Computed values

Task: estimate the RPBE//r²SCAN+rVV10 result for the etch step (*O)3Si(OH) + FNO(g) → (*O)3SiF + OH(NO)(g) (FNO replacing OH) on α-cristobalite SiO2(101) with 4.9 single silanols per nm² (1.63 nm² cell) (remark: not checked against measurements).
Answer: adsorption energy before reaction (negative if bound) -0.11 eV, reaction energy ΔE = E(separated products) − E(separated reactants) -0.50 eV, reaction energy ΔE = E(separated products) − E(separated reactants), best site found -0.56 eV, reaction energy before product desorption, relative to the separated reactants -0.58 eV and energy change on desorption of the gaseous product 0.08 eV

Q: What does r²SCAN+rVV10 give for the band of the antisymmetric Mo-O stretch of O bonded to Hf and Mo (mixed with the bend of OH bonded to two Hf; 3 modes per cell) at the reacting site after the step O-H* + MoO2Cl2 → O-MoO2Cl* + HCl on hydroxylated monoclinic HfO2(-111) with terminal and bridging OH densities of 2.3 and 2.3 nm⁻² respectively (slab model with a cell area of 1.3 nm²) (remark: not checked against measurements; the product may have lower forms)?
A: The infrared intensity per cell for polarization perpendicular to the surface is 42 km/mol.

Q: What does HISS give for a C vacancy near the interface of SiO2 on 4H-SiC(1-100) (site coordinated to 4 Si in the 4H-SiC layer, at a distance of 5.6 Å from interface 1) (remark: one site in one model; a metastable level in HSE06; not converged with the cell's size; an unsure charge correction; the same calculation in HSE06 missed its lab check)?
A: The Et − Ev (0/-2), 4H-SiC is 2.79 eV, the Et − Ev (-1/-2), 4H-SiC is 2.54 eV and the Et − Ev (-2/-3), 4H-SiC is 2.82 eV.

Task: estimate the harmonic transition-state theory on optB88-vdW//rev-vdW-DF2 result for ScCl2* + H* → ScCl* + HCl* on Al3Sc(111) (Al/Sc termination) (remark: the same calculation in rev-vdW-DF2 missed its lab check on barriers; only an estimate, as no saddle converged).
Answer: log10 of the site-normalized forward rate constant in s⁻¹ at unit coverages, 200 °C -16.4, log10 of the site-normalized forward rate constant in s⁻¹ at unit coverages, 300 °C -10.9, log10 of the site-normalized forward rate constant in s⁻¹ at unit coverages, 400 °C -7.1 and log10 of the reverse rate constant in s⁻¹ at 300 °C, per site at unit coverages 11.5

Task: estimate the r²SCAN+rVV10 result for a t-ZrO2 (100) slab in vacuum (P42/nmc, 8 cation layers) (HF adsorbed on both surfaces at 3 per 37 Å² each, indexed to lattice parameters 3.6, 3.6 and 5.2 Å) (remark: not checked against measurements; it may have no barrier to the lower form; only metastable).
Answer: magnitude of the in-plane cation off-centering relative to the anions at the slab center 0.078 Å and out-of-plane polar displacement of cations relative to anions at the film centre (magnitude) 0.021 Å

Task: estimate the HSE06 result for N on F's site in rutile MgF2 (P42/mnm) (with the pure elements as reservoirs) (remark: not checked against measurements).
Answer: formation energy for EF in the middle of the band gap 8.63 eV, equilibrium charge state for a mid-gap Fermi level 0.00 e, formation energy at the VBM for charge state +3 1.53 eV, formation energy at the VBM for charge state +2 3.68 eV, formation energy at the VBM for charge state +1 6.04 eV and formation energy at the VBM for charge state 0 8.63 eV

Task: estimate the rev-vdW-DF2 result for CHCN* on Si-terminated CoSi2(111).
Answer: nearest-neighbour C_ads–Si_surf distance 1.89 Å, nearest-neighbour C_ads–Co_surf distance 2.14 Å, nearest-neighbour N_ads–Si_surf distance 1.85 Å, C–H bond distance in the adsorbate 1.10 Å, C–C bond length in the adsorbate 1.36 Å and C–N bond distance in the adsorbate 1.23 Å

Task: estimate the r2SCAN result for an interstitial H atom (H_i) in Si (total magnetization (μB): 1 for q = 0, 0 for q = -1, metastable minimum for q = 0) (remark: one charge is never the lowest (negative U); such energies were too low in their lab check).
Answer: vertical optical emission energy, conduction band to defect, charge 0 before capture 0.35 eV, vertical absorption energy for exciting an electron from the defect at charge -1 to the conduction band 0.60 eV, Eem for hole capture at q = -1 (vertical, if radiative) 0.17 eV and E_abs for hole photoemission to the valence band from q = 0 (vertical) 0.43 eV

Task: estimate the r2SCAN result for 3C-SiC (space group F-43m) doped with 1.8×10²¹ cm⁻³ Bi occupying 3.7% of the Si sites (neutral dopants arranged periodically, cell fixed to the undoped r2SCAN cell) (remark: not checked against measurements).
Answer: mean lattice strain Δa/a on cell relaxation 0.757 %, lattice strain Δa/a0 normalised by the number of dopant atoms per unit volume 4.23 Å³ and calculated strain-only band gap change ΔEg on doping 0.015 eV

Task: estimate the a collision-limit estimate on CCSD(T)//PBE0-D3(BJ) result for the gas-phase reaction Si(allyl)F3 → SiF3 + allyl (remark: not checked against measurements; the program warned about an electronic state).
Answer: log10 of an upper bound on the high-pressure rate constant in s⁻¹ at 200 °C -20.5, log10 of an upper bound on the high-pressure rate constant in s⁻¹ at 300 °C -13.7 and log10 of an upper bound on the high-pressure rate constant in s⁻¹ at 400 °C -8.9

Task: estimate the HSE06 on r²SCAN geometries result for an O vacancy (charge +1; the missing O was bonded to 1 Ga and 3 Zn; nearest metals Ga at 1.5 Å, Zn at 1.9 Å, Zn at 2.2 Å, Zn at 2.3 Å and Zn at 3.4 Å) in amorphous Ga-Zn-O with Ga:Zn = 1:5 (remark: not checked against measurements; a learned potential made the glass; this form is never the stable one in HSE06).
Answer: standard deviation of the full EPR spectrum due to In, Ga and H hyperfine splittings 44.2 mT, overall ESR hyperfine broadening from In, Ga and H nuclei (standard deviation σ, single dominant nucleus excluded) 0.3 mT and normalized participation ratio of the spin density (~150-atom cell) 0.052

Q: What does ωB97M-V//ωB97X-D3(BJ) give for the gas-phase dissociative electron attachment e⁻ + Al(iBu)3 → Al(iBu)2 + iBu⁻ (remark: not checked against measurements)?
A: The thermodynamic threshold energy at 0 K is 3.46 eV.

Q: What does PBE0-D3(BJ)//ωB97X-D3(BJ) give for the gas-phase ion-pair formation e⁻ + MoH2Cl4 → MoH2Cl3⁺ (rearranged) + Cl⁻ + e⁻ (remark: not checked against measurements; the neutral has a lower form)?
A: The thermodynamic threshold energy at 0 K is 6.75 eV.

Task: estimate the PBEsol on rescaled r²SCAN geometries result for an isolated 1.77 nm thick (001) slab of NbAs (I4_1md, #109) (12 atomic layers thick, inequivalent surfaces, Nb-terminated top covered by an ordered fluorine overlayer at 8.3 atoms nm⁻², T = 300 K, current ∥ the less conductive in-plane ⟨100⟩ axis) (remark: not checked against measurements).
Answer: G_ball/W 4.56 G₀/nm, ballistic conductance per unit area 0.202 ×10¹⁵ S/m², ballistic conductance per unit area normalised by its bulk value 3.71, σ/σ_bulk (same constant τ) 2.35 and fraction of the adsorbate-free film's ballistic conductance along the same lattice direction 0.613

Task: estimate the a collision-limit estimate on ωB97M-V//PBE0-D3(BJ) result for the gas-phase reaction Hf(MeCp)(OMe)3 → Hf(MeCp)(OMe)2 + OMe (remark: not checked against measurements).
Answer: log10 of an upper bound on the high-pressure rate constant in s⁻¹ at 200 °C -31.7, log10 of an upper bound on the high-pressure rate constant in s⁻¹ at 300 °C -22.7 and log10 of an upper bound on the high-pressure rate constant in s⁻¹ at 400 °C -16.5

Q: What does r²SCAN+rVV10 give for (La, Al) co-substituted perovskite SrTiO3 (1 La on Sr sites and 1 Al on Ti sites per 4 formula units) (film orientation: (001), in-plane lattice: clamped to SrVO3, space group: P2, configuration: lowest in energy found) (remark: not checked against measurements; for one orientation of the dopants)?
A: The average bond length dav of Sr is 2.695 Å, the d_min of Sr bonds is 2.580 Å, the effective coordination number of Sr is 11.1, the maximum atomic displacement of Sr relative to its ideal position is 0.09 Å, the average bond length dav of La is 2.653 Å and the d_min of La bonds is 2.538 Å.